Task: estimate the r²SCAN+rVV10 result for a single Ru adatom on free-standing pristine monolayer 1H-MoS2 under 4% biaxial tensile strain (at the top of the penetration barrier).
Answer: distance from the sheet's mid-plane 0.94 Å, Bader charge of Ru 0.35 e, Hirshfeld moment of Ru 0.02 μB, net spin moment 0 μB, shortest Ru-S distance 2.27 Å and shortest Ru-Mo distance 2.40 Å

Q: What does rev-vdW-DF2 give for arsenic on the boron site in freestanding monolayer h-BN?
A: The most stable charge with Fermi level in mid gap is 0.00 e.

Task: estimate the a mean-field microkinetic model on r²SCAN+rVV10//rev-vdW-DF2 (worse than guessing on published processes) result for thermal ALD of Mo on Mo(321) from Mo(C6H6)2, then CH3OH (doses: 10 Pa for 2 s then 100 Pa for 10 s, with 5 s purges) (remark: this model missed its lab check; every site acts as a step edge in the model; the precursor already loosens a ligand as it lands; the model has no sink for the precursor's carbon, so any that stays limits growth; saturation is unsure, as dense layers rebuild the surface; no growth of Mo, with solid C favoured; that may be false, as this functional puts deposition too far uphill).
Answer: net Mo growth per cycle (100 °C) 0.00 atoms/nm², net Mo growth per cycle (200 °C) 0.00 atoms/nm², net Mo growth per cycle (300 °C) 0.00 atoms/nm² and net Mo growth per cycle (400 °C) 0.00 atoms/nm²

Task: estimate the HISS result for Hg at the Zr position in monoclinic ZrO2 (total spin moment of 0 μB in the 0 charge state and 1 μB in the -1 charge state, with a metastable structure in the -1 charge state) (remark: one charge is never the lowest (negative U); the host also self-traps holes; such barriers missed their lab check, and real ones can be far lower).
Answer: classical capture barrier from the configuration-coordinate curves (hole capture at charge -1) 2.05 eV and Marcus capture barrier (hole capture at charge -1) 1.80 eV

Q: What does DFT-r2SCAN give for Si at the In position complexed with N at the O position in c-In2O3 (charge state 0, at the In site coordinated by 6 O at 2.13–2.23 Å) (remark: such values missed their lab check, which had only other elements)?
A: The initial-state In 3d binding-energy shift from the perfect crystal (one atom 2.7 Å from the defect's centre) is -0.41 eV, the initial-state In 3d binding-energy shift from the perfect crystal (one atom 2.8 Å from the defect's centre, the lower in value of 2 sorts there) is -0.21 eV, the initial-state In 3d binding-energy shift from the perfect crystal (one atom 2.8 Å from the defect's centre, the higher in value of 2 sorts there) is -0.14 eV, the initial-state In 3d binding-energy shift from the perfect crystal (one atom 3.8 Å from the defect's centre) is 0.42 eV and the initial-state In 3d binding-energy shift from the perfect crystal (one atom 3.9 Å from the defect's centre) is 0.40 eV.

Q: What does r²SCAN-D4//PBE0-D3(BJ) give for the gas-phase reaction Co(EtCp)2 + H2 → Co(EtCp)H + EtCpH (remark: not checked against measurements; the functionals disagree widely; a ground state's spin is unsure)?
A: The reaction enthalpy at 298 K is 200.5 kJ/mol.

Q: What does ωB97M-V//ωB97X-D3(BJ) give for the gas-phase dissociation HfCl3(NHMe)⁺ → HfCl3⁺ + NHMe (remark: not checked against measurements)?
A: The dissociation energy at 0 K is 3.15 eV.

Q: What does PBE0-D3(BJ) give for gaseous Mo(NEtMe)6?
A: The dipole moment is 0.08 D, the HOMO energy is -5.40 eV, the calculated HOMO-LUMO gap is 3.70 eV, the zero-point energy is 1753.8 kJ/mol, the standard entropy at 298 K is 851 J/(mol K) and the harmonic wavenumber of the strongest infrared band is 2963 cm-1.

Q: What does DFT-HSE06 give for V_O near the a-SiO2/a-InGaZnO4 interface (at a depth of 2.2 Å in amorphous InGaZnO4 from interface 1, with 1 Ga, 1 In and 1 Zn nearest neighbors) (remark: one site in one model; the glass itself may hold the carrier; a lower structure may be missing; this method missed its lab check; includes rebonding)?
A: The mass-weighted displacement ΔQ between the charge states (+2/0) is 18.1 amu^½ Å.

Q: What does B3LYP-D4/C-PCM give for the aqueous cleavage of the Si-Cl bond of SiCl(OH)2-Cl by HF (3 further explicit waters, etchant at 1 mol/L, associative path) (remark: this method missed its lab check)?
A: The Gibbs energy rise at 25 °C (between the two points that set ωB97M-V's barrier) is 49.8 kJ/mol.

Q: What does r²SCAN+rVV10 give for Hf0.5Zr0.5O2 (Pca2₁) doped with Ce at 6.25% of the cation sublattice (Hf15Zr15Ce2O64 SQS supercell, one configuration, matched to the polar phase's (111) plane at +3% biaxial strain, own lowest-energy orientation)?
A: The effective coordination number of Ce is 6.6, the mean bond length of Ce is 2.277 Å, the effective coordination number of Hf is 6.5, the mean bond length of Hf is 2.145 Å, the effective coordination number of Zr is 6.4 and the mean bond length of Zr is 2.153 Å.

Task: estimate the DFT-HSE06 result for interstitial Ti in monoclinic HfO2 (space group P21/c) (net spin 1 μB at charge +3 and 0 μB at charge +2) (remark: the spin is unsure).
Answer: transition level above valence band (+3/+2) 3.20 eV and transition level below conduction band (+3/+2) 2.52 eV

Task: estimate the HSE06 on r²SCAN geometries result for an O atom (bonded to 2 Ga and 1 Zn at 1.83 to 2.02 Å) (the higher in coupling of 2 such) in non-crystalline In–Ga–Zn oxide with [In]:[Ga]:[Zn] = 1:3:2 (pristine structure from quench run 5) (remark: such values missed their lab check; a learned potential made the glass).
Answer: quadrupole coupling C_Q of ¹⁷O 6.25 MHz

Task: estimate the LC-ωPBE-D3(BJ)/SMD//B3LYP-D4 result for the cleavage of the In–O bond by HBr in water for the In(OH)2(H2O)-OIn(OH)2(H2O) cluster model of In2O3 (microsolvated by 3 additional H2O, c(preassociated etchant) = 1 mol/L, entering ligand first adds to the metal center) (remark: this method missed its lab check; the change with temperature is unreliable; a structure keeps a stray imaginary mode; the metal has fewer neighbors than in many solids, so may react far more easily than its film; the metal may hold too few waters; ωB97M-V's barriers on metals are below measured ones; forms with a further bridge, which can be much lower, were left out).
Answer: log10 of the Eyring rate per bond in s⁻¹ (80 °C, 1 mol/L of preassociated etchant) 7.9

Q: What does LDA on r²SCAN+rVV10 geometries give for FE BaTiO3 (tetragonal, P4mm, (001) orientation) contacted on both sides by TiN(001) electrodes shorted together (17 cation planes thick, ending in TiO2, rock-salt TiN strained to fit the film, abrupt single-domain model) (remark: not checked against measurements; the electrode is strained by up to 6.1%; carriers spilled into the film in r2SCAN+rVV10, so barriers and fields reflect a pinned band edge, not the interface)?
A: The out-of-plane electric field in the film (negative if it opposes the polarization) is -0.6 MV/cm.

Q: What does optB88-vdW//rev-vdW-DF2 give for the reaction Hf(N(CH3)2)(NH)* → Hf(HN(CH3)2)N* on Hf/N-terminated HfN(100) (remark: this method puts whole depositions too far uphill; the program warned about an electronic state)?
A: The reaction energy (each species adsorbed separately) is 1.53 eV.

Q: What does ωB97M-V//ωB97X-D3(BJ) give for gaseous GaMe3(OH2) (name: aquatrimethylgallium) (remark: not checked against measurements)?
A: The vertical ionization energy is 9.09 eV and the adiabatic ionization energy is 7.92 eV.

Q: What does DFT-r2SCAN give for an O atom (bonded to 3 In at 2.01 to 2.09 Å) in non-crystalline In–Ga–Zn oxide with [In]:[Ga]:[Zn] = 2:3:1 (pristine structure from quench run 1) (remark: such values missed their lab check; a learned potential made the glass)?
A: The quadrupole coupling C_Q of ¹⁷O is 5.57 MHz and the field-gradient asymmetry η is 0.08.

Task: estimate the ωB97M-V//ωB97X-D3(BJ) result for the fragmentation pathway [SiH3]⁺ → SiH2 + [H]⁺ (gas phase) (remark: not checked against measurements).
Answer: dissociation energy at 0 K 8.29 eV

Q: What does HSE06 (relaxed in HSE06) give for interstitial H2 in amorphous Ga-Zn-O (Ga:Zn = 2:1) (mean over sites beside voids) (remark: a learned potential made the glass; not checked against measurements)?
A: The lowest single-hop barrier (charge 0, H2 moves to another place) is 0.80 eV and the lowest single-hop barrier (charge 0, from H2 to one H on metal and a hydroxyl) is 0.79 eV.

Task: estimate the DFT-r2SCAN result for an O vacancy plus added NH near the interface between amorphous HfO2 and the amorphous InGaZn4O7 beneath it (0.6 Å deep in a-InGaZn4O7, measured from interface 1) (remark: one site in one model; the glass itself may hold the carrier; the passivant doesn't stay bonded at the defect; includes a wider rearrangement of the stack; the same calculation in HSE06 missed its lab check).
Answer: transition level above valence band of amorphous InGaZn4O7 (+4/0) 0.45 eV

Q: What does ωB97X-D3(BJ) give for gaseous ReO3(OH) (name: hydroxotrioxorhenium)?
A: The shortest Re-O distance (center to ligand) is 1.690 Å, the longest Re-O distance (center to ligand) is 1.866 Å, the smallest O-Re-O angle is 107 degrees and the largest O-Re-O angle is 110 degrees.

Task: estimate the ωB97M-V//PBE0-D3(BJ) result for the gas-phase reaction Si(NEt2)4 + H2S → Si(NEt2)3(SH) + HNEt2 (remark: not checked against measurements; the barrier from the reactants' complex may be much higher).
Answer: activation enthalpy at 298 K (one step, from separated reactants) 175.6 kJ/mol, Gibbs energy of activation at 298 K and 1 bar (one step, from separated reactants) 229 kJ/mol, Gibbs energy of activation at 500 K and 1 bar (one step, from separated reactants) 264 kJ/mol and Gibbs energy of activation at 700 K and 1 bar (one step, from separated reactants) 298 kJ/mol

Task: estimate the LAK on r²SCAN geometries result for a Zn atom (neighbours O at 1.88, 1.95, 1.99 and 2.14 Å; nearest metal Zn at 2.82 Å; 2.38 Å from the defect) at an O vacancy (charge +1; the missing O was bonded to 2 Ga and 2 Zn; nearest metals Ga at 1.9 Å, Zn at 2.4 Å, Zn at 2.4 Å, Ga at 2.7 Å and Ga at 3.5 Å) in non-crystalline In–Ga–Zn oxide with [In]:[Ga]:[Zn] = 1:3:6 (remark: a learned potential made the glass; this form is never the stable one in HSE06).
Answer: net s spin on the atom (in its PAW sphere) 0.000 electrons, net p spin on the atom (in its PAW sphere) 0.001 electrons and net d spin on the atom (in its PAW sphere) 0.008 electrons

Q: What does DFT-PBEsol give for the step along [011] on the (100) surface of Cu (space group Fm-3m) (unreconstructed, one layer high, from the vicinal (11 -1 1) surface with terraces 13.9 Å wide)?
A: The lowering of the step energy by relaxation (per period) is 33 meV, the number of missing neighbours per period (within 3.03 Å, beyond the terraces') is 1, the step period is 2.52 Å and the step height is 1.78 Å.

Q: What does DFT-r2SCAN give for an O atom (bonded to 3 In and 1 Ga; 3.76 Å from the defect) at an O vacancy (charge +2; the missing O was bonded to 3 In and 1 Zn; nearest metals Zn at 2.1 Å, In at 2.2 Å, In at 2.3 Å, In at 2.3 Å and Ga at 3.4 Å) in non-crystalline In–Ga–Zn oxide with [In]:[Ga]:[Zn] = 10:1:1 (remark: not checked against measurements; a learned potential made the glass; without the cell's charged background, about 0.2 eV higher per unit of positive charge; with the core hole its sign may differ)?
A: The initial-state O 1s binding-energy shift (relative to its element's mean in the defect-free film) is 0.19 eV and the initial-state O 1s binding-energy shift (relative to the same atom without the defect) is 0.14 eV.

Task: estimate the r²SCAN+rVV10 result for initially bare amorphous Al2O3, after adsorbing 7.2 HF per nm² (1.11 nm² cell) (remark: a rebuilt layer, which a real surface needn't reach; one patch of a glass that a learned potential made).
Answer: mean Bader charge before the modification (surface O bonded to 1 H of the added atoms) -1.71 e, mean Bader charge after the modification (surface O bonded to 1 H of the added atoms) -1.50 e, mean length of the intact back bonds to Al before the modification (surface O bonded to 1 H of the added atoms) 1.761 Å and mean length of the intact back bonds to Al after the modification (surface O bonded to 1 H of the added atoms) 1.845 Å

Task: estimate the scalar-relativistic Hartree-Fock result for the isolated neutral Co–Pb diatomic system (lowest state identified, atoms colliding head-on, vs. initial relative kinetic energy) (remark: not checked against measurements; lacks spin-orbit coupling, which matters here).
Answer: distance of closest approach (at 3 eV) 2.012 Å, distance of closest approach (at 10 eV) 1.738 Å, distance of closest approach (at 30 eV) 1.456 Å, distance of closest approach (at 100 eV) 1.162 Å and distance of closest approach (at 300 eV) 0.903 Å

Task: estimate the LC-ωPBE-D3(BJ)/SMD//B3LYP-D4 result for the aqueous cleavage of the Si-N bond of SiF3-N(SiH3)2 (a cluster model of silicon nitride) by NH2O⁻ (3 further explicit waters, etchant at 1 mol/L, associative path) (remark: this method missed its lab check; no saddle was found, so a constrained structure stands in for it; in ωB97M-V/SMD it lies below a neighboring minimum, so is no barrier from that side).
Answer: Gibbs energy of the first transition state relative to the separated reactants (Si-N forms, 25 °C) 33.7 kJ/mol

Q: What does PBE0-D3(BJ) on r²SCAN+rVV10 geometries give for the reaction Al-O + H2O → Al-OH + H-O of one molecule with one Al-O bond in amorphous Al2SiO5 (at one 1.81 Å bond picked as typical, with the attacked Al bonded to 4 O, and the leaving O to 3 Al at angles of 110° and 115° to the bond) (remark: not checked against measurements; a learned potential made the glass; other bonds change too; the search is unsure in glasses with a metal)?
A: The energy of the molecule beside the bond before it reacts (relative to the free gas and the empty glass) is -0.52 eV.

Q: What does PBEsol (partly with r²SCAN force constants) + T-matrix and Boltzmann transport give for interstitial H in MgO (space group Fm-3m) (charge +1, no free-carrier scattering, 1e20 defects/cm³) (remark: the same calculation in r2SCAN missed its lab check on dopants that give free carriers; the defect's scattering is probably a little low)?
A: The reduction of the lattice thermal conductivity at 300 K is 22 % and the added thermal resistivity at 300 K is 5.1 m K/kW.

Task: estimate the CCSD(T) with measured sublimation enthalpies and rev-vdW-DF2's formation energy of the solid result for the reaction MoO2Br2(g) + 5/3 Si3H8(g) → MoSi2(s) + SiBr2(g) + 2 SiO(g) + 20/3 H2(g).
Answer: reaction enthalpy at 298 K -0.42 eV